Within r2SCAN+rVV10, Bi<sub>5</sub>In<sub>7</sub> (space group Cm, monoclinic) is found to have an In 5s contribution to N(E<sub>F</sub>) in states per eV per In atom of 0.12, an In 5p contribution to N(E<sub>F</sub>) in states per eV per In atom of 0.27, a Bi 6s contribution to N(E<sub>F</sub>) in states per eV per Bi atom of 0.038 and a Bi 6p contribution to N(E<sub>F</sub>) in states per eV per Bi atom of 0.44.
Within r2SCAN, TiNi5Ge (space group P4/mmm) (remark: metallic, and in good metals electrons carry most of the heat) is found to have a B/G of 2.36, a speed of sound (longitudinal) of 6.04 km s⁻¹, a S-wave velocity V<sub>S</sub> of 3.15 km s⁻¹, a Debye sound velocity v<sub>D</sub> of 3.52 km s⁻¹, a characteristic Debye temperature Θ of 456 K and a minimum lattice thermal conductivity of 1.3 W/(m·K).
Cr4Al11 (space group P-1) was studied in r2SCAN, where its NN Cr–Al separation equals 2.48 Å.
Within r2SCAN, AuPt<sub>4</sub>Y<sub>2</sub>Si<sub>3</sub> (space group P-4m2, tetragonal) is found to have a free-carrier plasma energy without interband screening of 4.52 eV, an unscreened plasma energy (minimum over polarisation directions) of 3.58 eV, an energy of the lowest plasmon mode of 16.88 eV, a LSPR quality factor −ε′/ε″ (λ = 633 nm) of 0.51, a total solar absorptance of an opaque surface of 41 % and a visible transmittance T<sub>vis</sub> at a film thickness of 10 nm of 43 %.